[SOGGA] MgTi2Cu3 (space group P4/mmm): volume = 14.3 Å³/atom
[hybrid DFT (HSE06)] Mo2WNb (space group P4/mmm, No. 123): volume = 16.0 Å³/atom
[SCAN+rVV10] Zn2CdSe3 (space group P3m1, No. 156), under 4.5 GPa pressure: volume = 22.7 Å³/atom
[PET-OMat-S (machine-learned potential)] Sn3Pb3S2Se4 (space group C2), -1% biaxial strain in the (010) plane: volume = 27.8 Å³/atom
[hybrid DFT (HSE06)] Ta4CN (space group P-3m1, No. 164): volume = 13.5 Å³/atom
[MACE-MPA-0 (machine-learned potential)] ordered Rb0.75K0.25CuO (space group Imm2, No. 44): volume = 23.8 Å³/atom
[DFT (r2SCAN)] Al3BP3As (space group Pmm2, No. 25): volume = 18.6 Å³/atom
[PET-OMat-S (machine-learned potential)] ordered Sr1.5Ca0.5Ag3In (space group Pm, No. 6): volume = 26.7 Å³/atom
[DFT (r2SCAN)] NiPd2RuGe2 (space group P-4m2, No. 115), uniaxial strain ε = +1% along [001]: volume = 14.4 Å³/atom
[DFT (r2SCAN)] LiO8 (space group C2, No. 5), (001) biaxial strain, ε = -1.6%: volume = 9.9 Å³/atom
[PET-OMAD-S (machine-learned potential)] ordered Ge0.4Sn0.6 (space group R3m, No. 160): volume = 29.8 Å³/atom
[PET-MAD-S 1.6+D3(BJ) (machine-learned potential)] TiBa6O8 (space group Fm-3m, No. 225): volume = 19.9 Å³/atom